Cr on Ga's site in zinc-blende GaAs in F-43m (charge 0, spin 3/2, about C3v symmetry, nucleus: As with 4 Ga at 2.45 to 2.46 Å, 6.18 Å from the atom with the most spin, mean of 6 alike) was studied in DFT-HSE06 (remark: rough, as it's sensitive to the k-mesh), where its arsenic-75 quadrupolar coupling constant CQ equals -8.86 MHz and its asymmetry parameter η equals 0.71.